Nitrogen substituting for sulfur in Ga2SeS in R-3m, No. 166 (1 out of 8) was studied in r2SCAN+D3(BJ), where its cell parameter a equals 3.660 Å, its c-axis length equals 46.23 Å, its average nearest-neighbor distance at the 3-coordinate dopant site equals 1.934 Å and its per-atom volume change ΔV/V_0 equals -3.189 %.

MgZnSe2 in Cm, No. 8 ((10-10) biaxial strain ε = +0.8% (a {211} plane of the underlying cubic structure)) was studied in PBEsol, where its cell parameter a equals 7.013 Å, its b equals 4.112 Å and its c-axis length equals 13.75 Å.

Within r²SCAN, Ga substituting for Zn (site 1 of 2) in CdHg2Zn2Se5 in Cm (1 in 6) is found to have a cell parameter a of 7.310 Å, a b of 4.225 Å, a c-axis length of 17.61 Å, an average nearest-neighbor distance at the 4-coordinate dopant site of 2.513 Å and a per-atom volume change ΔV/V_0 of 1.382 %.

SrIn2SnO6 in R-3, No. 148 was studied in HSE06, where its cell parameter a equals 5.522 Å, its c-axis length equals 17.62 Å, its volumetric mass density equals 5.696 g/cm^3, its mean nearest-neighbor separation equals 2.140 Å and its smallest interatomic separation equals 2.086 Å.

double perovskite Sr2GdNbO6 was studied in PBEsol, where its cell parameter a equals 5.789 Å, its b equals 5.906 Å, its c-axis length equals 10.05 Å and its angle β between the conventional lattice vectors a and c equals 124.9 °.

WInO4 in Cmmm was studied in r²SCAN, where its cell parameter a equals 6.771 Å, its b equals 7.001 Å, its c-axis length equals 3.046 Å, its volumetric mass density equals 8.340 g/cm^3, its mean nearest-neighbor separation equals 1.979 Å and its smallest interatomic separation equals 1.892 Å.

Within r²SCAN, Pb substituting for Ag in stannite Ag2CdGeSe4 in I-42m (1 in 10) is found to have a cell parameter a of 5.922 Å, a c-axis length of 12.36 Å, an average nearest-neighbor distance at the 4-coordinate dopant site of 2.931 Å and a per-atom volume change ΔV/V_0 of 2.448 %.

Within r²SCAN, Hf3Zr3TaN8 in R-3m, No. 166 is found to have a cell parameter a of 6.373 Å and a c-axis length of 15.69 Å.

Within r²SCAN, N substituting for O (5-fold site) in Ba2CuWO6 in I4/mmm (1 in 24) is found to have a cell parameter a of 5.820 Å, a c-axis length of 7.840 Å, an average nearest-neighbor distance at the doped site of 1.799 Å and a per-atom volume change ΔV/V_0 of -1.524 %.

Within r²SCAN, cobalt substituting for nickel in Zr4FeNi in I422, No. 97 (1 out of 4) is found to have a cell parameter a of 6.302 Å, a c-axis length of 5.610 Å, an average nearest-neighbor distance at the 10-coordinate dopant site of 2.721 Å and a per-atom volume change ΔV/V_0 of -0.028 %.

Within PBEsol, Fe2CoNi3 in P-3m1 is found to have a cell parameter a of 2.461 Å, a c-axis length of 12.16 Å, a volumetric mass density of 9.024 g/cm^3, a mean nearest-neighbor separation of 2.460 Å and a smallest interatomic separation of 2.460 Å.

Mercury substituting for gallium (site 1 of 3) in In4Ga3AlSb8 in Pm, No. 6 (1 out of 6) was studied in r²SCAN, where its cell parameter a equals 7.744 Å, its b equals 4.489 Å, its c-axis length equals 14.85 Å, its average nearest-neighbor distance at the 4-coordinate dopant site equals 2.795 Å and its per-atom volume change ΔV/V_0 equals 0.808 %.

Niobium substituting for titanium (next to 2 Co, 4 Cu and 8 Ti) in Ti2CoCu in P4mm, No. 99 (1 out of 16) was studied in r²SCAN, where its cell parameter a equals 3.049 Å, its c-axis length equals 5.973 Å, its average nearest-neighbor distance at the 14-coordinate dopant site equals 2.863 Å and its per-atom volume change ΔV/V_0 equals 0.350 %.

P substituting for O (next to 4 Cu) in Ag2Cu2O3 in Fddd (1 in 12) was studied in PBEsol, where its cell parameter a equals 8.377 Å, its b equals 8.425 Å, its c-axis length equals 10.68 Å, its average nearest-neighbor distance at the 4-coordinate dopant site equals 2.179 Å and its per-atom volume change ΔV/V_0 equals 3.447 %.

Within PBEsol, Fe9PtNi2 in P4/mmm, No. 123 is found to have a cell parameter a of 3.921 Å and a c-axis length of 9.035 Å.

Within r²SCAN, cobalt substituting for nickel (site 5 of 5) in PtNi12Sb3 in P4/mmm, No. 123 (dopant: Co, 8.33%) (remark: doubtful: the cells may be in different spin or electronic states, so their differences needn't come from the stated change) is found to have a cell parameter a of 3.681 Å, a c-axis length of 14.67 Å, an average nearest-neighbor distance at the 12-coordinate dopant site of 2.606 Å and a per-atom volume change ΔV/V_0 of 0.604 %.

Within r²SCAN, chlorine substituting for oxygen in Y3ScO in R-3m, No. 166 (1 out of 7) is found to have a cell parameter a of 6.971 Å, a c-axis length of 8.544 Å, an average nearest-neighbor distance at the 6-coordinate dopant site of 2.684 Å and a per-atom volume change ΔV/V_0 of 3.389 %.

Within PBEsol, barium cobaltite in R-3m, No. 166 is found to have a cell parameter a of 5.561 Å and a c-axis length of 20.58 Å.

Within HSE06, RaAlSiH in P3m1, No. 156 is found to have a cell parameter a of 4.352 Å, a c-axis length of 5.427 Å, a volumetric mass density of 5.263 g/cm^3, a mean nearest-neighbor separation of 2.157 Å and an avg. distance from Ra to its 3 NNs of 2.636 Å.

Within r2SCAN+rVV10, bismuth substituting for tellurium (site 1 of 4) in TiMoTe4 in P-3m1, No. 164 (1 out of 24) is found to have a cell parameter a of 3.619 Å, a c-axis length of 28.38 Å, an average nearest-neighbor distance at the 3-coordinate dopant site of 3.005 Å and a per-atom volume change ΔV/V_0 of -0.256 %.

Zinc substituting for aluminum in β-lithium aluminum hydride (dopant: Zn, 10%) was studied in r²SCAN, where its cell parameter a equals 4.511 Å, its c-axis length equals 10.51 Å, its average nearest-neighbor distance at the 4-coordinate dopant site equals 1.644 Å and its per-atom volume change ΔV/V_0 equals -0.197 %.

Within r²SCAN, bismuth substituting for germanium in magnesium orthogermanate in Imma, No. 74 (dopant: Bi, 12.5%) is found to have a cell parameter a of 5.957 Å, a b of 5.934 Å, a c-axis length of 8.395 Å, an average nearest-neighbor distance at the 6-coordinate dopant site of 2.216 Å and a per-atom volume change ΔV/V_0 of 2.712 %.

Bi substituting for Pb in Cs2PbCrCl6 in I4/m (1 in 4) was studied in PBEsol, where its cell parameter a equals 7.444 Å, its c-axis length equals 10.53 Å, its average nearest-neighbor distance at the 6-coordinate dopant site equals 2.757 Å and its per-atom volume change ΔV/V_0 equals 0.064 %.

CrAsSe in P213, No. 198 was studied in PBEsol, where its cell parameter a equals 6.026 Å, its volumetric mass density equals 6.249 g/cm^3, its mean nearest-neighbor separation equals 2.464 Å and its smallest interatomic separation equals 2.445 Å.

Ti substituting for Nb (site 1 of 3) in Nb5Mo in P4/mmm (1 in 20) was studied in r²SCAN, where its cell parameter a equals 3.255 Å, its c-axis length equals 9.908 Å, its average nearest-neighbor distance at the 8-coordinate dopant site equals 2.843 Å and its per-atom volume change ΔV/V_0 equals -0.187 %.

HfZrGe2As2 in P4mm, No. 99 was studied in r²SCAN, where its cell parameter a equals 3.672 Å and its c-axis length equals 8.320 Å.

Germanium substituting for arsenic (site 4 of 4) in InGa6As7 in I-4m2, No. 119 (1 out of 35) was studied in r²SCAN, where its cell parameter a equals 4.041 Å, its c-axis length equals 40.32 Å, its average nearest-neighbor distance at the 4-coordinate dopant site equals 2.491 Å and its per-atom volume change ΔV/V_0 equals 0.029 %.

Within r²SCAN, gallium substituting for cadmium (site 1 of 2) in Cd3ZnTe4 in I-42m, No. 121 (1 out of 12) is found to have a cell parameter a of 6.455 Å, a c-axis length of 12.83 Å, an average nearest-neighbor distance at the 4-coordinate dopant site of 2.809 Å and a per-atom volume change ΔV/V_0 of -0.064 %.

Within r²SCAN, silicon substituting for indium in In2Al2AsSb3 in C2, No. 5 (1 out of 8) is found to have a cell parameter a of 8.751 Å, a b of 12.39 Å, a c-axis length of 6.228 Å, an average nearest-neighbor distance at the 4-coordinate dopant site of 2.590 Å and a per-atom volume change ΔV/V_0 of -0.964 %.

Arsenic substituting for sulfur (site 1 of 2) in SnHgS2 in P3m1, No. 156 (1 out of 18) was studied in r²SCAN, where its cell parameter a equals 3.672 Å, its c-axis length equals 9.526 Å, its average nearest-neighbor distance at the 3-coordinate dopant site equals 2.642 Å and its per-atom volume change ΔV/V_0 equals -0.977 %.

Within r²SCAN, nitrogen substituting for phosphorus (site 1 of 2) in Ga3Al2P2As3 in Cm, No. 8 (1 out of 6) is found to have a cell parameter a of 12.94 Å, a b of 3.903 Å, a c-axis length of 9.546 Å, an average nearest-neighbor distance at the 4-coordinate dopant site of 2.035 Å and a per-atom volume change ΔV/V_0 of -3.763 %.

Within r²SCAN, zinc substituting for silicon (6-fold site) in Nb10Si7 in P-31m, No. 162 (1 out of 14) is found to have a cell parameter a of 7.672 Å, a c-axis length of 5.338 Å, an average nearest-neighbor distance at the 6-coordinate dopant site of 2.512 Å and a per-atom volume change ΔV/V_0 of 0.191 %.